r²SCAN+rVV10 predicts that RbCe2S6 [Immm] has an average Bader volume of Rb of 27.2 Å3, an average Bader volume of Ce of 18.4 Å3 and an average Bader volume of S of 27.9 Å3.

DFT (r2SCAN) predicts that tetragonal ZrCuSi [#139] has an average Bader volume of Zr of 14.8 Å3, an average Bader volume of Cu of 13.0 Å3 and an average Bader volume of Si of 19.0 Å3.

DFT (r2SCAN) gives orthorhombic Au₄Ga₂Sn [#65] an average Bader volume of Au of 22.2 Å3, an average Bader volume of Ga of 13.4 Å3 and an average Bader volume of Sn of 21.2 Å3.

DFT (r2SCAN) predicts that hexagonal BaPdZn [#194] has an average Bader volume of Ba of 28.2 Å3, an average Bader volume of Pd of 30.1 Å3 and an average Bader volume of Zn of 21.7 Å3.

DFT (r2SCAN) predicts that monoclinic La₄RuGa [#15] has an average Bader volume of La of 29.5 Å3, an average Bader volume of Ru of 26.1 Å3 and an average Bader volume of Ga of 35.7 Å3.

DFT (r2SCAN) gives orthorhombic CaAgAu₃ [#63] an average Bader volume of Ca of 14.2 Å3, an average Bader volume of Ag of 18.6 Å3 and an average Bader volume of Au of 24.0 Å3.

r²SCAN+rVV10 gives triclinic NaAuI₆ [#2] an average Bader volume of Na of 10.8 Å3, an average Bader volume of Au of 23.4 Å3 and an average Bader volume of I of 45.2 Å3.

DFT (r2SCAN) gives monoclinic CaAg₃Al₃ [#11] an average Bader volume of Ca of 13.7 Å3, an average Bader volume of Ag of 24.0 Å3 and an average Bader volume of Al of 15.5 Å3.